Simulation summary

Calculations on CsMnIO6 (P312) with r²SCAN+SOC yield a mL(Mn) with the spin axis along [0.04 0 1] of -0.015 μ_B and a mL(Mn) with the spin axis along [1 0 −0.02] of -0.014 μ_B.

With r²SCAN+SOC, we obtain for VCrAl (P3m1) a Cr orbital moment for magnetization along the c axis of -0.008 μ_B and a Cr orbital moment for magnetization along the a axis of -0.011 μ_B.

Calculations on rock-salt chromium nitride with r²SCAN+SOC yield a Cr orbital moment for magnetization along the c axis of -0.019 μ_B.

With r²SCAN+SOC, we obtain for Co4Ni4Ir (C2/m) a μ_orb of Ir (spins ∥ b) of 0.120 μ_B and a mL(Ir) with the spin axis along [0.10 0 1] of 0.126 μ_B.

Calculations on MnCo3 (P4/mmm) with r²SCAN+SOC yield a Mn orbital moment for magnetization along the c axis of 0.016 μ_B and a Mn orbital moment for magnetization along the a axis of 0.015 μ_B.

With r²SCAN+SOC, we obtain for Ta4CrMn (P4/mmm) a Cr orbital moment for magnetization along the c axis of -0.009 μ_B and a Cr orbital moment for magnetization along the a axis of -0.015 μ_B.

Calculations on CrPd5Bi (P4/mmm) with r²SCAN+SOC yield a Cr orbital moment for magnetization along the c axis of 0.025 μ_B and a Cr orbital moment for magnetization along the a axis of 0.043 μ_B.

With r²SCAN+SOC, we obtain for MnFe2SnC (C2/m) a μ_orb of Mn (spins ∥ b) of 0.023 μ_B, a mL(Mn) with the spin axis along [1 0 0.23] of 0.017 μ_B and a mL(Fe) with the spin axis along [1 0 0.23] of 0.061 μ_B.

Calculations on CrMn2Rh (P4/mmm) with r²SCAN+SOC yield a Cr orbital moment for magnetization along the c axis of -0.006 μ_B, a Mn orbital moment for magnetization along the c axis of 0.013 μ_B, a Rh orbital moment for magnetization along the c axis of 0.035 μ_B, a Cr orbital moment for magnetization along the a axis of -0.012 μ_B, a Mn orbital moment for magnetization along the a axis of 0.013 μ_B and a Rh orbital moment for magnetization along the a axis of 0.033 μ_B.

With r²SCAN+SOC, we obtain for RhCu2 (P-3m1) a Rh orbital moment for magnetization along the c axis of 0.010 μ_B and a Rh orbital moment for magnetization along the a axis of 0.048 μ_B.

Calculations on LaFe2Si (R3m) with r²SCAN+SOC yield a La orbital moment for magnetization along the c axis of -0.020 μ_B, a Si orbital moment for magnetization along the c axis of -0.005 μ_B, a La orbital moment for magnetization along the a axis of -0.019 μ_B and a Si orbital moment for magnetization along the a axis of -0.001 μ_B.

Calculations on CrNi3Sb4 (P-3m1) with r²SCAN+SOC yield a Cr orbital moment for magnetization along the c axis of -0.012 μ_B and a Cr orbital moment for magnetization along the a axis of -0.005 μ_B.